Calculations on Cl_O in a-InGaZnO4 (Fermi energy at the conduction band edge, ½Cl2 and ½O2 reference states, O site formerly bound to Ga (1.82 Å), Zn (2.01 Å), In (2.11 Å)) with HISS (remark: a learned potential made the glass; not checked against measurements; one site in one model) yield an energy required to form the defect in charge state +1 of 2.27 eV.

With optB86b-vdW on r²SCAN geometries, we obtain for Si migration by the vacancy mechanism in WC in P-6m2 (on W's site, paired with a vacancy of W) (remark: not checked against measurements) an E_b(solute–vacancy), with E_b > 0 for attraction of 0.93 eV.

Calculations on the gas-phase dissociative electron attachment e⁻ + PhEt → C8H9 (SMILES C[CH]c1ccccc1) + H⁻ (parent molecule: ethylbenzene) with CCSD(T)//ωB97X-D3(BJ) (remark: not checked against measurements) yield a thermochemical threshold at 0 K of 3.02 eV.

With a collision-limit estimate on ωB97M(2)//PBE0-D3(BJ) with Lindemann falloff, we obtain for the gas-phase reaction BHCl2 → BHCl + Cl (remark: not checked against measurements) a log k upper limit (base 10, k in s⁻¹) at 300 °C and 100 Pa N2 of -33.6.

With PBEsol on r²SCAN+rVV10 geometries, we obtain for Zn in place of Al at the 180° domain wall on (11-20) in wurtzite AlN (the armchair inversion boundary, charge -1, one defect per 107 Å² of wall, wall moving held flat) (remark: not checked against measurements) a DW migration barrier, defect-free, same wall area of 1.873 eV.

Calculations on the gas-phase reaction WCl4 + NH3 → WCl3(NH2) + HCl with r²SCAN-D4//PBE0-D3(BJ) (remark: not checked against measurements) yield a reaction enthalpy at 298 K of 47.8 kJ mol⁻¹.

Calculations on gaseous Se(SiMe3)2 (name: bis(trimethylsilyl)selenium) with ωB97M-V//ωB97X-D3(BJ) (remark: not checked against measurements) yield a vertical ionization energy of 8.22 eV and an adiabatic ionisation energy of 7.82 eV.

With r²SCAN-D4//ωB97X-D3(BJ), we obtain for the gas-phase electron-impact dissociative ionization Mg(SiH3)Cl + e⁻ → Cl⁺ + Mg(SiH3) + 2e⁻ (remark: not checked against measurements) a thermochemical threshold at 0 K of 17.82 eV.

Calculations on the etch step (*Ge)(*Si)SiCl2 + HCl(g) → (*Si)SiCl3 + *GeH (HCl breaking the Si-Ge back bond; once the site has reacted with 1 HCl) on Si0.5Ge0.5(100)-2×1 capped with one Cl per dimer atom (periodic surface cell, 1.22 nm² in area) with transition-state theory on rev-vdW-DF2//r²SCAN+rVV10 (remark: r2SCAN+rVV10 missed its lab check on barriers; includes the strain of a crowded layer; one random arrangement of the alloy) yield a base-10 logarithm of the forward rate per unoccupied site in s⁻¹, from the gas at 1 Torr, 25 °C of -19.3, a base-10 logarithm of the forward rate per unoccupied site in s⁻¹, from the gas at 1 Torr, 250 °C of -10.0, a base-10 logarithm of the forward rate per unoccupied site in s⁻¹, from the gas at 1 Torr, 600 °C of -4.9 and a log10(k/s⁻¹) from the adsorbed state at 25 °C of -12.7.

Calculations on an arsenic-site vacancy in zinc-blende gallium arsenide in F-43m (charge 0, spin 1/2, about Cs symmetry, nucleus: As with 4 Ga at 2.45 to 2.46 Å, 6.28 Å from the atom with the most spin, mean of 2 alike) with HSE06 (remark: this charge is never the stable one; the isotropic part lacks core polarization; in a test radical the isotropic part was over 25% off the all-electron value) yield a ⁷⁵As isotropic hyperfine coupling constant a_iso of 57.3 MHz and an axial hyperfine interaction parameter b for ⁷⁵As (where A∥ = a + 2b) of 4.95 MHz.

Calculations on strontium on a lattice site in diamond cubic silicon with HSE06 yield a maximum stable charge state of 1 e.

Calculations on an O vacancy holding one H in amorphous Ga-Zn oxide (Ga:Zn = 1:5) (mean of the values at the individual sites) with HSE06 (relaxed in HSE06) + transition-state theory with r²SCAN prefactors (remark: a learned potential made the glass; not checked against measurements) yield a log10 of the hop rate (s⁻¹) for the lowest-barrier jump of metal-bound H to form a hydroxyl, charge state +1, 100 °C of -3.8, a log10 of the hop rate (s⁻¹) for the lowest-barrier jump of metal-bound H to form a hydroxyl, charge state +1, 250 °C of 1.0 and a log10 of the hop rate (s⁻¹) for the lowest-barrier jump of metal-bound H to form a hydroxyl, charge state +1, 400 °C of 3.7.

With ωB97X-D3(BJ), we obtain for the transition state in the vapor-phase reaction of SiCl(CH3)3 and Si(OOH)(OSiH3)3 (product Si(CH3)3(OOSi(OSiH3)3), byproduct HCl) (singlet path; second reactant: a molecular model of a hydroperoxide; surface modeled: silica) a bond-breaking Si···Cl distance of 2.44 angstrom, a MBO of the breaking Si–Cl bond of 0.64, a bond-breaking H···O distance of 1.00 angstrom, a MBO of the breaking H–O bond of 0.82, a length of the developing silicon–oxygen bond of 2.06 angstrom and a forming-bond Si-O Mayer BO of 0.44.

Calculations on the reaction N (adatom) + Si (top layer) → N (top layer) + Si (adatom) (incorporation of an adatom) on clean Si(001)-2×1, strained by −1.5% in its plane (2.29 nm² cell) with r²SCAN+rVV10 (remark: not checked against measurements) yield an incorporation energy E_inc, negative for favourable incorporation of -0.66 eV.

Calculations on the reaction Al(C2H5)2* + RhCl3* → Al(C2H5)2Cl* + RhCl2* on Al/Rh-terminated RhAl(110) with RPBE//rev-vdW-DF2 (remark: this method puts whole depositions too far uphill) yield a Δ_rE for separately adsorbed species of -1.06 eV.

Calculations on the aqueous-phase reaction MoO2(H3SiO4)(OH)(H2O)2 → MoO3(H3SiO4)⁻ + 2 H2O + H⁺ (ligand, in any protonation state: silicate) with ωB97M-V/SMD//B3LYP-D4 with 12 explicit outer waters (remark: this method missed its lab check; the method's mean absolute error on like measurements is 1.6 log units) yield an acid dissociation constant (pKa) at 25 °C of 2.0 and a standard Gibbs energy of reaction (Δ_rG°) at 25 °C of 11.3 kJ mol⁻¹.